Calculations on Se2TeZn3 (Cc) with an optimally tuned hybrid with spin-orbit coupling yield a calculated bandgap of 2.64 eV.